First-principles data

compound  case  method  remark  ¹⁷O quadrupolar coupling constant C_Q [MHz]
a-InGaZnO₄ (cooling rate 3 K/ps)  O atom (bonded to 2 In and 1 Ga at 1.85 to 2.13 Å), no defects, quench #8  r²SCAN with semicore states  such values missed their lab check; a learned potential made the glass  3.18